DFT results

beta-Ga₂O₃ (space group No. 12), O-site N, threefold (two tetrahedral Ga neighbors) O site, neutral, 1 unpaired electron, 1e20 defects/cm³, 300 K, relaxation-time approximation / r2SCAN + T-matrix and Boltzmann transport (remark: this method missed its lab check; leaves out scattering by the defect's spin or reorientation) / 50% accumulation frequency of the lattice thermal conductivity 2.3 THz / Λph at 50% cumulative κph 83 nm
dissociation of adsorbed CH₃CH(CH₃)CH₃ into CH₃C(CH₃)CH₃* and H* on Al-terminated RuAl(100) / optB88-vdW//rev-vdW-DF2 (remark: the same calculation in rev-vdW-DF2 missed its lab check) / activation barrier relative to the adsorbed reactant 1.65 eV / transition-state energy relative to the gas-phase reactant 1.20 eV
wurtzite AlN with Zn on 8.33% of the cation sites and Hf on 8.33% of the cation sites, (0001) film at +2% biaxial strain, one quasi-random Al40Zn4Hf4N48 cell / DFT-LDA (remark: the same calculation in r2SCAN+rVV10 missed its lab check) / electromechanical coupling factor kt² 17.6 %
anatase-type TiO₂ containing 1 interstitial Li and 1 Ti-site Ga for every 16 formula units, lowest arrangement found, stress-free, space group C2 / r2SCAN+rVV10 (remark: not checked against measurements) / O character of the VBM 0.97 / Ti character of the CBM 0.98
adsorbate-free Si(001)-(2x1), gain peak (mostly the Si-H stretch of SiH2 bonded to Cl and Si; the lower in wavenumber of 2 such) in the infrared difference spectrum (after less before, reacting groups only, field normal to the surface, 20 cm-1 line width) of the step SiH3Cl(g) → SiH2Cl* + H* (at the two atoms of one dimer (bare Si and bare Si)), 2.4 nm² cell / r2SCAN+rVV10 (remark: not checked against measurements; this method's intensities are noisy on Si and Ge, and weak ones by twofold or more; the product may have lower forms) / IR intensity gain per cell, expressed as a single line of equal peak height 1.3 km/mol
gaseous MoH(SiHCl2)Cp(CO)(NO) / ωB97X-D3(BJ) / electric dipole moment 4.98 D
MoI(ads) on O-precovered Mo(110) with an O areal density of 6.2 × 10^14 cm⁻², 1.12 nm² cell / RPBE//rev-vdW-DF2 (remark: the same calculation in rev-vdW-DF2 missed its lab check on clean surfaces) / E_f [reference phases: Mo(s), HI(g), H₂(g)] 0.40 eV
ZrSi₂ (space group No. 63), (011) surface plane, outer planes as cut: Zr/Si/Si/Zr at depths of 0.0/0.2/0.6/0.8 Å, axes: 3.7 × 14.8 × 3.7 Å / r2SCAN+rVV10//rev-vdW-DF2 (remark: not checked against measurements) / surface energy σ (at mid-range chemical potentials) 2.06 J/m²
nitrogen vacancy near the Si₄O₅N₂/Si(001) interface, 1.9 Å into the amorphous Si4O5N2 from interface 2, at a site bonded to 3 Si / HSE06 hybrid DFT (remark: one site in one model; the defect moves or rebonds away from this site) / total spin magnetisation in charge state +1 0.00 μ_B / d_min(Si–Si) across the vacancy, q = +1 2.93 Å
one N atom replacing one O atom in amorphous In-Ga oxide (In:Ga atomic ratio 3:1), mean over sites / HSE06 (relaxed in HSE06) (remark: a learned potential made the glass; not checked against measurements, and a related check on crystals missed; the sites that gave a value needn't be typical) / incorporation energy of ½N₂ into the O vacancy (initial charge 0, final charge -1, Fermi energy at the CBM, negative if exothermic) 0.45 eV
bare Pt(111), C atom (in C3H9Si; bonded to 3 H and Si; one of 3 alike) of reacted SiMe3Cl (split into C3H9Si (on Pt) and Cl (on Pt)), coverage 0.94 per nm² / r2SCAN ΔSCF on r2SCAN+rVV10 geometries (remark: its lab check passed, but had no case like this; other products may be lower) / C 1s core-level binding energy (CLBE, Fermi-level reference, aligned to one measured peak) 282.90 eV
cleavage of the Si–H bond in the silicon cluster model SiH₂(SiH₃)–H by HF in aqueous solution, 3 further explicit waters, etchant at 1 mol/L, direct path with no adduct / LC-ωPBE-D3(BJ)/SMD//B3LYP-D4 (remark: this method missed its lab check; the change with temperature is unreliable) / log₁₀(k_TST/s⁻¹) per bond (80 °C, [etchant] = 1 M) -1.8
the reaction AlCpI* → Al(Cp)* + I* on Al/Ni-terminated NiAl(110) / optB88-vdW//rev-vdW-DF2 (remark: this method puts whole depositions too far uphill) / energy of reaction with all species adsorbed separately -0.41 eV
H-covered 4H-SiC(000-1), reaction SiH2(g) + H* → SiH3* (insertion in a surface bond) at a surface C atom, 0.98 nm² cell / rev-vdW-DF2//r2SCAN+rVV10 (remark: not checked against measurements; a structure isn't fully relaxed) / ΔE_ads before reaction (negative if bound) -0.48 eV / product energy referenced to the separated reactants -2.75 eV
amorphous InGaZnO4 of low density (5.24 g/cm³), In atom (bonded to 5 O and 1 H; to 6 O without the defect; 2.19 Å from the defect) at an O vacancy holding one H (charge +1; as H on metal; the missing O was bonded to 2 In and 2 Zn; nearest metals In at 2.0 Å, Zn at 2.2 Å, In at 2.2 Å, Zn at 2.3 Å and Ga at 3.4 Å) / r2SCAN meta-GGA (remark: such values missed their lab check, which had only other elements; a learned potential made the glass; the sign means little, as η is near 1) / indium-115 quadrupolar coupling C_Q 248 MHz / EFG asymmetry parameter η 0.91
removal of one hydrogen atom from an isolated CF₃CH₂OCF₂CHF₂ molecule to leave CHF₂CF₂OCHCF₃, parent molecule: 1,1,2,2-tetrafluoroethyl 2,2,2-trifluoroethyl ether / B2GP-PLYP-D3(BJ)//ωB97X-D3(BJ) (remark: not checked against measurements) / energy required to break the bond at T = 0 K 4.17 eV
gas-phase dissociative electron attachment e⁻ + ZnMe2(PMe3) → ZnMe(PMe3) + CH3⁻ / ωB97M-V//ωB97X-D3(BJ) (remark: not checked against measurements) / thermochemical threshold at 0 K 3.11 eV
Si-O bond-breaking step in wet etching of low-k SiCOH (modeled by the Si(CH₃)₂(OH)-OSiH₃ cluster) by H₃PO₄ in water, 3 further explicit waters, etchant at 1 mol/L, direct path with no adduct / ωB97M-V/C-PCM//B3LYP-D4 (remark: this method missed its lab check) / reactant-complex free energy at 25 °C, referenced to the free reactants 17.3 kJ/mol / free-energy barrier from the separated reactants for forming one Si–O bond and cleaving another Si–O bond with 2 hydrogen transfers at 25 °C 100.4 kJ/mol / Gibbs energy ΔG of the post-reactive complex relative to the reactants at infinite separation (25 °C) 15.4 kJ/mol
gaseous Ge(SiH3)2, name: bis(silyl)germanium / ωB97M-V//ωB97X-D3(BJ) (remark: not checked against measurements) / IE_ad 7.76 eV / vertical electron affinity (VEA) 1.69 eV / adiabatic electron affinity (AEA) 1.93 eV / anion vertical detachment energy 2.09 eV
amorphous-state HfF₄, ligand transfer F* + HCl → Cl* + HF, which hands Cl to a top Hf atom (originally bonded to 6 F), 1.39 nm² cell / r2SCAN+rVV10 (remark: one site of one small amorphous model) / zero-point correction to the activation barrier from the adsorbed state -0.05 eV / zero-point energy correction to the transition-state energy, relative to the separated reactants 0.02 eV / zero-point energy correction to the pre-reaction adsorption energy 0.07 eV / reaction ZPE change, ΔZPE_rxn (separated products minus separated reactants) 0.05 eV
NiSb3 (space group Im-3), r2SCAN structure / HSE06 + Boltzmann transport with a constant mean free path (remark: not checked against measurements) / transverse ordinary magnetoresistance Δρ/ρ0 (three-axis mean, B × mean free path = 100 T·nm) 3.5 % / transverse ordinary magnetoresistance Δρ/ρ0 (three-axis mean, B × mean free path = 1000 T·nm) 47 % / three-axis-averaged longitudinal orbital magnetoresistance at Bλ = 100 T·nm 1.4 % / three-axis-averaged longitudinal orbital magnetoresistance at Bλ = 1000 T·nm 16 %
pristine (0001) face of the α polymorph of Al₂O₃, ordered monolayer of the thiol C12H10S (R-SH → RS* + H*, R = biphenyl-4-yl, H* on a surface anion), 2.56 molecules per nm², 1 per cell / BEEF-vdW on rev-vdW-DF2 geometries (remark: not checked against measurements) / SAM formation energy per molecule vs the unfunctionalized surface and gas-phase precursor (negative if exothermic) -1.32 eV
aqueous [Ru(NH₂OH)(OH)(H₂O)₄]²⁺ ion, octahedral, doublet, ligand bound by 1 amine N, protonated at O on N; ligand, in any protonation state: hydroxylamine / ωB97M-V/SMD//B3LYP-D4 with no outer waters / HOMO eigenvalue -9.710 eV / LUMO energy (may be a diffuse state) -0.787 eV / Gibbs energy of solvation in a continuum solvent -956.7 kJ/mol / dipole moment in the center-of-mass frame 9.40 D
ZrHfO₄ (space group No. 7), Hf-site Mg, net spin 0 μB at charge 0 and 1 μB at charge -1 / r2SCAN meta-GGA (remark: the same atoms are lower as another defect; one charge is never the lowest (negative U); one vibration describes it poorly; the host also self-traps holes; such barriers missed their lab check, and real ones can be far lower) / classical hole capture barrier at charge -1 from the configuration coordinate diagram 0.55 eV